compound & space group & case & theory & remark & result \\
\hline
bixbyite In2O3 & Ia-3 & Re on In's site, on the In site with 6 O neighbours at a mean 2.18 Å, net spin 2 μB at charge +2 and 3 μB at charge +1, in a metastable form at charge +2 & HISS + one-dimensional multiphonon theory with HSE06 coupling & other routes probably dominate; such values missed their lab check badly, and real capture can be far faster & σ$_{n}$ (direct multiphonon, 300 K, q = +2) 6.3e-17 cm² \\
hexagonal GaN & - & Be atom occupying a Ga lattice site neighboring a Zn atom occupying a Ga lattice site ($\mathrm{Be_{Ga}}$–$\mathrm{Zn_{Ga}}$), overall spin moment 1 μB when the defect charge is -1, 0 μB when it is -2 & HSE06 + one-dimensional multiphonon theory & the pair isn't bound at some charges; such values missed their lab check badly, and real capture can be far faster & σ$_{n}$ (direct multiphonon, 300 K, q = -1) 7e-23 cm²; σ$_{n}$ (direct multiphonon, 150 K, q = -1) 1.3e-24 cm²; σ$_{n}$ (direct multiphonon, 450 K, q = -1) 1.3e-21 cm²; direct multiphonon electron capture coefficient at 300 K for the defect in charge state -1 1.8e-15 cm³/s; apparent activation energy for thermally activated electron capture, from σ$_{n}$(T) near 300 K, capture at charge -1 0.18 eV \\
β-Ga2O3 & C2/m & C on O's site next to a vacancy of O, on the O site with 3 Ga neighbours at a mean 1.91 Å and the O site with 4 Ga neighbours at a mean 2.01 Å, net spin 0 μB at charge 0 and 1 μB at charge -1 & r²SCAN + one-dimensional multiphonon theory with HSE06 coupling & one charge is never the lowest (negative U); one vibration describes it poorly; from an extrapolated curve; such values missed their lab check badly, and real capture can be far faster & σ$_{n}$ (direct multiphonon, 300 K, q = 0) 4.9e-23 cm² \\
4H-CSi & - & antisite Si on the C sublattice neighboring an interstitial H atom ($\mathrm{Si_{C}}$–$\mathrm{H_{i}}$), quasi-cubic (k) C site, total magnetic moment 1 μB for q = 0 and 0 μB for q = -1, metastable configuration for q = 0 & DD-r²SCAN + one-dimensional multiphonon theory with HSE06 coupling & one charge is never the lowest (negative U); other routes probably dominate; such values missed their lab check badly, and real capture can be far faster & σ$_{n}$ (direct multiphonon, 300 K, q = 0) 2.7e-24 cm²; direct multiphonon-emission cross section for valence-band hole capture at 300 K, q = -1 1.1e-21 cm² \\
HfZrO4 & Pc & vacancy of O next to a vacancy of Zr, on the O site with 1 Hf + 2 Zr neighbours at a mean 2.11 Å, net spin 1 μB at charge -1 and 0 μB at charge -2 & HSE06 + one-dimensional multiphonon theory & one charge is never the lowest (negative U); the carrier changes its orbital on the way; the host also self-traps holes; from an extrapolated curve; near or past the s-wave limit, so it only shows fast capture; such values missed their lab check badly, and real capture can be far faster & direct multiphonon-emission cross section for valence-band hole capture at 300 K, q = -2 1.7e-13 cm²; direct multiphonon-emission cross section for valence-band hole capture at 150 K, q = -2 3.8e-13 cm²; direct multiphonon-emission cross section for valence-band hole capture at 450 K, q = -2 9.7e-14 cm²; nonradiative hole capture coefficient at 300 K, direct multiphonon emission, for a centre initially in charge state -2 1.2e-06 cm³/s; thermal activation energy of σ$_{p}$ near 300 K, hole capture by the defect in charge state -2 -0.03 eV \\
Ge-I & - & substitutional P atom neighboring a substitutional P atom ($\mathrm{P_{Ge}}$–$\mathrm{P_{Ge}}$), overall spin moment 1 μB when the defect charge is +1, 0 μB when it is 0 & HISS + one-dimensional multiphonon theory with HSE06 coupling & the pair isn't bound at some charges; other routes probably dominate; depends on where the coupling is taken; such values missed their lab check badly, and real capture can be far faster & direct multiphonon-emission cross section for valence-band hole capture at 300 K, q = 0 1.6e-22 cm² \\
wurtzite OZn & - & N atom occupying an O lattice site neighboring a Zn vacancy ($\mathrm{N_{O}}$–$\mathrm{V_{Zn}}$), overall spin moment 2 μB when the defect charge is -1, 1 μB when it is -2 & HSE06 + one-dimensional multiphonon theory & one charge is never the lowest (negative U); the carrier changes its orbital on the way; such values missed their lab check badly, and real capture can be far faster & σ$_{n}$ (direct multiphonon, 300 K, q = -1) 2.5e-18 cm²; σ$_{n}$ (direct multiphonon, 150 K, q = -1) 8.2e-19 cm²; σ$_{n}$ (direct multiphonon, 450 K, q = -1) 3.9e-18 cm²; direct multiphonon electron capture coefficient at 300 K for the defect in charge state -1 6e-11 cm³/s; apparent activation energy for thermally activated electron capture, from σ$_{n}$(T) near 300 K, capture at charge -1 0.03 eV \\
zinc-blende GaSb & F-43m & Sb on Ga's site, net spin 0 μB at charge +2 and 1 μB at charge +1 & HISS + one-dimensional multiphonon theory with HSE06 coupling & other routes probably dominate; depends on where the coupling is taken; such values missed their lab check badly, and real capture can be far faster & direct multiphonon-emission cross section for valence-band hole capture at 300 K, q = +1 4e-23 cm² \\